Computed values

a single Pt adatom at a B step (with a triangular microfacet) of Al(111) | transition-state theory on r2SCAN+rVV10 (remark: this method missed its lab check on barriers; the adatom is metastable, as it's lower once it enters or rearranges the surface; the prefactor is assumed, and may be tenfold off) | hop frequency per pathway on the terrace at 25 °C 2.4e+10 s⁻¹ | hop frequency per pathway on the terrace at 100 °C 5.9e+10 s⁻¹
a single Mg adatom at a close-packed step of Pt(100) | transition-state theory on PBEsol with r2SCAN+rVV10's prefactor (remark: the same calculation in r2SCAN+rVV10 missed its lab check on barriers) | hop frequency per pathway on the terrace at 25 °C 1.2 s⁻¹ | hop frequency per pathway on the terrace at 100 °C 420 s⁻¹ | hop frequency per pathway on the terrace at 250 °C 340000 s⁻¹ | hop frequency per pathway on the terrace at 400 °C 1.4e+07 s⁻¹